Simulation summary

Crystal  System  Functional  Remark  Result
rearranged form of amorphous SiO2 with F  one impact of a neutral 25 eV Ar atom, incident along the normal, on a line that passes 0.81 Å from F at the top and 1.47 Å from Si 1.3 Å below the top, slab at 0 K, at the moment of the greatest force on the projectile  PBEsol on r2SCAN geometries  not checked against measurements; one trajectory, not a mean; a learned potential made the glass  potential energy U, with U = 0 for the slab at rest and the projectile infinitely far away 7.75 eV
gas-phase reaction AlMe2(NHtBu) → AlMe2(NH2) + Me2C=CH2  -  transition-state theory on ωB97M-V//PBE0-D3(BJ)  not checked against measurements  log10 of the first-order rate coefficient at the high-pressure limit, in s⁻¹, at 200 °C -19.6; log10 of the first-order rate coefficient at the high-pressure limit, in s⁻¹, at 300 °C -13.8; log10 of the first-order rate coefficient at the high-pressure limit, in s⁻¹, at 400 °C -9.7
Cl at the coincidence-lattice interface between Cu(111) and Si-terminated 3C-SiC(111)  solute coverage 1 atom per 0.72 nm², 13:9 coincidence cell, 13.9° rotation, SiC strained -1.4% and -1.4%  RPBE  the same calculation in r2SCAN missed its lab check; an idealized interface, with no sites tried inside the SiC; the conductor would break within itself first; includes a transfer of charge that parted faces wouldn't have  Rice-Wang change in work of separation per solute atom, solute on the SiC fracture surface (negative if embrittling) -3.33 eV
wurtzite aluminum nitride  C dopant on a N site complexed with a missing N atom ($\mathrm{C_{N}}$–$\mathrm{v_{N}}$), charge -1, spin 1/2, about Cs symmetry, nucleus: Al with 3 N at 1.89 to 1.91 Å, 3.07 Å from the atom with the most spin  HSE  -  ²⁷Al nuclear quadrupole coupling constant (NQCC) 5.59 MHz; asymmetry parameter of the electric-field-gradient (EFG) tensor 0.78; Voronoi atomic spin population ρ 0.159 electrons; integrated s spin density inside the atomic PAW sphere 0.021 electrons; p-orbital spin population in the atom's PAW sphere 0.031 electrons; d-orbital spin population in the atom's PAW sphere 0.007 electrons
amorphous Si3N4 with 4.3 NH2 and 4.3 NH per nm²  N atom (bonded to 2 C and Sn, and to Si of the surface) of intact adsorbed Sn(NMe2)4, coverage 0.86 per nm²  HSE06 ΔSCF on r2SCAN+rVV10 geometries  its lab check passed, but had no case like this; one small patch, and a learned potential made the glass; the surface is metastable, as it has a lower form; partly dissociated, with a bond stretched by over 18%; a bond of the surface opens  N 1s BE (vs. E$_{vac}$ of the adsorbate-free surface, one-point calibration to experiment) 403.70 eV; ΔE$_B$(N 1s) relative to the substrate line 2.63 eV
the reaction SiH3Cl* → SiH3* + Cl* on Ni-terminated δ-Ni2Si(100) (axes b < a < c)  -  RPBE//rev-vdW-DF2  the barrier may be too low, as DFT didn't follow the whole path; it probably has a faster way to split  E$_{TS}$ − E$_{IS}$, with the adsorbed reactant as initial state 0.66 eV; transition-state energy relative to the gas-phase reactant -0.40 eV
amorphous In-Ga-Zn-O (In:Ga:Zn = 3:1:2)  O atom (bonded to 3 In and 1 Zn; 3.06 Å from the defect) at an O vacancy holding one H (charge -1; as H on metal; the missing O was bonded to 2 In and 1 Ga; nearest metals In at 2.0 Å, In at 2.3 Å, Ga at 2.4 Å, Ga at 3.0 Å and Zn at 3.5 Å)  LAK on r2SCAN geometries  such values missed their lab check; a learned potential made the glass; metals trap two of the electrons, and in HSE06 such forms are almost never as stable as charge +1  ¹⁷O NMR quadrupolar coupling parameter C_Q -2.29 MHz
otherwise H-covered Si(001)-2×1  reaction SiH2* → Si* + H2(g) (elimination from an adsorbed fragment; the group's H leaves with one of its own H atoms) bridging the two atoms of one dimer (Si and Si), 2.36 nm² cell  HSE06-D3(BJ)//r2SCAN+rVV10 with a CCSD(T) cluster correction  not checked against measurements; a higher saddle may lie on the way  ΔE‡ 2.08 eV; reverse reaction barrier measured from an intermediate 1.41 eV